Computed values

r²SCAN run on low-density a-InGaZnO₄ model with ρ = 4.75 g·cm⁻³, O atom (bonded to 3 In; 3.42 Å from the defect) at an O vacancy holding two H (charge +2; as one H on metal and a hydroxyl; the missing O was bonded to 2 In and 1 Zn; nearest metals In at 2.0 Å, Zn at 2.5 Å, Zn at 2.8 Å, Zn at 3.7 Å and Ga at 4.0 Å) (remark: such values missed their lab check; a learned potential made the glass; includes a lasting rearrangement of the glass) finished: ¹⁷O quadrupolar coupling constant C_Q = 5.51 MHz, asymmetry parameter of the nuclear quadrupole interaction = 0.29
transition-state theory on PBEsol with r2SCAN+rVV10's prefactor run on lone Cu adatom on the Mg-alloyed Ta(110) surface, with Mg in 25% of top-layer sites (remark: not checked against measurements; the added element's arrangement is assumed) finished: adatom hop rate per path along the easy diffusion direction at 25 °C = 0.075 s⁻¹, adatom hop rate per path along the easy diffusion direction at 100 °C = 40 s⁻¹, adatom hop rate per path along the easy diffusion direction at 250 °C = 51000 s⁻¹, adatom hop rate per path along the easy diffusion direction at 400 °C = 2.7e+06 s⁻¹
HSE06 on r2SCAN geometries run on amorphous In-Ga-Zn oxide (In:Ga:Zn = 3:1:2), Ga atom (bonded to 4 O; 1.94 Å from the defect) at an O vacancy (charge +2; the missing O was bonded to 1 In, 1 Ga and 2 Zn; nearest metals Ga at 1.9 Å, In at 2.4 Å, Zn at 2.4 Å, Zn at 2.9 Å and Zn at 3.0 Å) (remark: such values missed their lab check; a learned potential made the glass; includes a lasting rearrangement of the glass) finished: ⁷¹Ga quadrupolar coupling constant C_Q = 27.5 MHz
optB88-vdW//r2SCAN+rVV10 run on clean TiN(100) surface, reaction NMe3 → C3H8N* + H* (by C-H scission, on the surface's metal atoms; NMe3 = trimethylamine), cell footprint 1.16 nm² (remark: not checked against measurements) finished: ΔE, separated reactants → adsorbed products = -0.25 eV
RPBE run on Co at a (112̄1)[11̄00] STGB in hcp Ru, 1.19 solute atoms/nm² (remark: the same calculation in r2SCAN missed its lab check) finished: ΔE_seg of the lowest-energy segregation site vs. the most stable bulk Ru site (negative = favourable) = -0.24 eV
ωB97X-D3(BJ) run on gaseous Ta(OMe), name: methoxotantalum finished: ZPE = 1.129 eV, harmonic wavenumber of the lowest-frequency vibration = 100 cm⁻¹, highest vibrational frequency in the harmonic approximation = 3151 cm⁻¹
HSE06-D3//r2SCAN+rVV10 run on MgCp2 adsorbed on amorphous HfO2 with 6.7 OH per nm², coverage 0.84 per nm², intact (remark: not checked against measurements; partly dissociated, with a bond stretched by over 18%; one small patch, and a learned potential made the glass) finished: E_ad (negative values indicate attraction to the surface) = -1.85 eV
transition-state theory on HSE06-D3(BJ)//r2SCAN+rVV10 (no better than guessing on published processes) run on Cu₂O(100) representing native copper oxide (bridging OH density 5.6 nm⁻²) versus a-SiO₂ (OH density 4.1 nm⁻²), initial uptake of tricarbonyl(trimethylenemethane)ruthenium after the inhibitor acetylacetone (enol) (100 Pa; a full layer wherever it stays), precursor pressure of 10 Pa (remark: r2SCAN+rVV10 missed its lab check on sticking probabilities; first steps on ideal surfaces, not a film's selectivity; one patch of a glass that a learned potential made; the reference surface relaxed to a lower form; the slab has a lower form; this approach missed its lab check on selectivity; uptake on oxidised Cu is rough) finished: log₁₀ of the uptake selectivity ratio, oxidized Cu over SiO₂, at 150 °C = -20.5
r2SCAN+rVV10 run on Si₃N₄ (amorphous), one Kr atom, lowest-energy interstitial site of one cell, centre 2.24 Å from the nearest pristine host atom, shortest contact with the host Kr···N 2.58 Å, static configuration (remark: a learned potential made the glass) finished: atoms-in-molecules (AIM) charge on krypton = -0.02 e, maximum host-atom displacement = 0.36 Å, strain energy of the glass network = 0.73 eV
ωB97X-D3(BJ) run on the transition state of the gas-phase reaction WCl5 + SiH(OSiH3)3 → WHCl4 + SiCl(OSiH3)3, doublet path; second reactant: a molecular model of a hydride; surface modeled: silica finished: r(W–Cl) for the bond being broken = 2.50 Å, Mayer bond order (MBO) of the W–Cl bond being broken = 0.51, r(Si–H) for the bond being broken = 1.77 Å, Mayer bond order (MBO) of the Si–H bond being broken = 0.27, r_W–H (forming bond) = 1.74 Å, Mayer bond order of the incipient W···H bond = 0.62
r2SCAN + T-matrix and Boltzmann transport run on β-gallium oxide (space group C2/m, monoclinic), S_O center, O_3c site (2 oct. Ga nearest neighbors), charge-neutral, defect conc. 1E20/cm³, directional avg. (remark: this method missed its lab check; probably a little high, from the phonon mesh) finished: drop in κ_lat at T = 300 K = 7.2 %, 1/κ_defective − 1/κ_pristine at 300 K = 4.1 m K/kW
r2SCAN+rVV10 run on α-cristobalite SiO2(101) with 4.9 single silanols per nm², gain peak (mostly the O-H stretch of hydrogen-bonded OH bonded to Si; the 2nd highest in wavenumber of 3 such) in the infrared difference spectrum (after less before, reacting groups only, field normal to the surface, 20 cm-1 line width) of the step O-H* + Si(nPr)(OMe)3 → O-Si(nPr)(OMe)2* + MeOH, 1.6 nm² cell (remark: not checked against measurements; the product may have lower forms) finished: IR intensity gain per cell, expressed as a single line of equal peak height = 130 km/mol
optB88-vdW//rev-vdW-DF2 run on elementary step CH₃CH* + * → CH₃* + CH* on Si-terminated NbSi₂(101̄2) (remark: the same calculation in rev-vdW-DF2 missed its lab check) finished: barrier height from the adsorbed reactant to the transition state = 1.79 eV
PBE0-D3(BJ)/SMD//B3LYP-D4 with no outer waters run on [In(NH₃)₄(H₂O)₂]³⁺(aq) + NH₃(aq) ⇌ [In(NH₃)₅(H₂O)]³⁺(aq) + H₂O (remark: the same calculation in ωB97M-V/SMD missed its lab check; the method's mean absolute error on like measurements is 8.8 log units) finished: log stability constant (log₁₀ K) at 25 °C = 4.7
ωB97M-V//ωB97X-D3(BJ) run on gaseous V(SiH3)Cl3, name: trichloro(silyl)vanadium (remark: not checked against measurements) finished: vertical ionisation energy (VIE) = 8.92 eV, IE_ad (rearranged cation structure) = 7.40 eV, VEA = 3.00 eV, AEA = 3.68 eV, E(neutral) − E(anion) at the anion's equilibrium geometry = 4.17 eV
HSE06-D3(BJ)//r2SCAN+rVV10 run on Si(110):H with one Si–H bond per top-layer atom, reaction Si-H* + aniline → Si-NHPh* + H2, cell footprint 1.25 nm² (remark: not checked against measurements) finished: ΔE, separated reactants → adsorbed products = -0.49 eV, reaction energy between isolated reactants and isolated products = -0.41 eV, energy of desorption of the volatile product = 0.08 eV